First-principles data

rhombohedral Cd2 Mg1 Se5 Sn2 (space group R3m, No. 160), (11-20) slab, 8.1 Å film | v2-sregTM | VBM depth below vacuum: 5.00 eV
trigonal Ga1 In5 P4 Sb2 (space group P3m1, No. 156), point defect V_In (q = 0) (site 3 of 5), 36-atom cell | r2SCAN meta-GGA (remark: doubtful) | net spin magnetisation per cell: 0.333 Bohr magnetons | largest local spin magnetic moment μ_spin: 0.038 Bohr magnetons
BaSr (space group Fd-3m), (111) surface, 11.0 Å film | MACE-MPA-0 (machine-learned potential) | surface energy per unit area: 0.33 J m⁻²
tetragonal Ag1 Mg3 Pt12 (space group P4/mmm, No. 123), point defect V_Pt (q = 0) (site 3 of 5), 32-atom cell | r²SCAN-L | mean density of states in a window of roughly ±0.4 eV centred on E_F: 0.769 states/eV per atom